| Crystal | Case | Method | Remark | Nickel-oxygen distance in the activated complex (bond being broken) [Å] | TS O···H distance (bond formation) [Å] | Absolute value of the transition-state imaginary frequency, frozen slab [1/cm] | Q_ads^TS (Bader, net) [e] | ΔE_ZPE‡ for the forward reaction [eV] |
|---|---|---|---|---|---|---|---|---|
| reaction Ni(dmap)2* + H* → Ni(dmap)* + Hdmap* on Al-terminated Ni2Al3(10-11) | Hdmap: 1-dimethylamino-2-propanol, dmap: 1-dimethylamino-2-propoxide | rev-vdW-DF2 | the barrier may be far too high, as the path may not begin at the reactant's lowest pose; an earlier saddle may be higher | 2.60 | 1.20 | 990 | -3.00 | -0.08 |